Calculated properties

orthorhombic Ba5Sb4 (001) deposited on cubic BaSe (100), coincidence cell 2 | r²SCAN+rVV10 | work of separation per unit area 0.511 J m-2 | smallest cross-interface atomic separation 3.19 angstrom | interface dipole Δ -0.398 eV
film of Au (001) on HfO2 (110) (polar orthorhombic hafnia type) | r²SCAN+rVV10 (remark: this method failed a lab check: a work of adhesion's change between two substrates) | interface separation energy 1.14 J m-2 | adhesion energy W_ad (capped at twice the metal's surface energy) 1.14 J m-2 | contact angle θ 101 deg
cubic CsF (100) deposited on cubic BaZrO3 (100) | r²SCAN+rVV10 | work of separation per unit area 1.64 J m-2 | smallest cross-interface atomic separation 2.20 angstrom | interface dipole Δ -1.76 eV
cubic SrF2 (111) deposited on tetragonal KAgO (110) | r²SCAN+rVV10 | work of separation per unit area 0.318 J m-2 | smallest cross-interface atomic separation 2.55 angstrom | interface dipole Δ 0.776 eV
tetragonal SrWO4 (112) deposited on rhombohedral KPrTe2 (0001) | r²SCAN+rVV10 | work of separation per unit area 0.308 J m-2 | smallest cross-interface atomic separation 2.51 angstrom | interface dipole Δ 0.368 eV
film of Cu (111) on scheelite-structured BaWO4 (001) | r²SCAN+rVV10 (remark: this method failed a lab check: a work of adhesion's change between two substrates) | interface separation energy 0.580 J m-2 | adhesion energy W_ad (capped at twice the metal's surface energy) 0.581 J m-2 | contact angle θ 133 deg
hexagonal VB2 (10-11) deposited on cubic ZnS (110) | r²SCAN+rVV10 (remark: this method failed a lab check: work of separation) | work of separation per unit area 0.823 J m-2
Pt3Sn(111) on MoN-ended MoN(11−20) (δ-MoN structure) | r²SCAN+rVV10 | interface separation energy 3.09 J m-2 | adhesion energy W_ad (capped at twice the metal's surface energy) 3.09 J m-2 | contact angle θ 35.8 deg | vertical distance across the interface 2.09 angstrom
cubic LiAlGe (100) deposited on monoclinic Ga2O3 (100), coincidence cell 2 | r²SCAN+rVV10 | work of separation per unit area 0.984 J m-2 | smallest cross-interface atomic separation 1.84 angstrom
Fm-3m KCl(100) on F-43m YNiSb(110), fit 3 | r²SCAN+rVV10 | work of separation per unit area 0.530 J m-2 | smallest cross-interface atomic separation 2.83 angstrom | interface dipole Δ -1.43 eV
P-421m AgYTe2(001) on Pm-3m KHgF3(100) | r²SCAN+rVV10 | work of separation per unit area 2.00 J m-2 | smallest cross-interface atomic separation 2.08 angstrom | interface dipole Δ 0.533 eV
orthorhombic ZrSi2 (001) deposited on rhombohedral LiNbO3 (11-20) | r²SCAN+rVV10 (remark: this method failed a lab check: work of separation) | work of separation per unit area 1.47 J m-2
tetragonal InGaSb2 (001) [zincblende (100)] deposited on tetragonal PbTiO3 (100) | r²SCAN+rVV10 | work of separation per unit area 0.700 J m-2 | smallest cross-interface atomic separation 1.94 angstrom | interface dipole Δ 0.964 eV
cubic TiNiSn (100) deposited on cubic MgSe (100) | r²SCAN+rVV10 | work of separation per unit area 1.17 J m-2 | smallest cross-interface atomic separation 2.45 angstrom | interface dipole Δ 0.813 eV
F-43m BeSe(100) on R-3m BaTiF6(10-10) | r²SCAN+rVV10 | work of separation per unit area 0.592 J m-2 | smallest cross-interface atomic separation 1.57 angstrom | interface dipole Δ 1.31 eV
tetragonal ZnSb2O6 (101) deposited on trigonal AlPO4 (10-10) | r²SCAN+rVV10 | work of separation per unit area 1.08 J m-2 | smallest cross-interface atomic separation 1.76 angstrom | interface dipole Δ 1.11 eV